Simulation summary

Mn₂HfTeO₈ (Cmmm, No. 65) by DFT-PBEsol -> Debye temperature Θ_D from the average sound velocity 552.1 K
Sr2MgS3 (P-3m1) by WC -> Debye temperature Θ_D from the average sound velocity 364.7 K
KBa₂BiO₅ (Immm, No. 71) by SG4 -> Debye temperature Θ_D from the average sound velocity 263.5 K
La₂NiCu (Fm3̄m, No. 225) by SevenNet-0 (machine-learned potential) -> Debye temperature Θ_D from the average sound velocity 135.5 K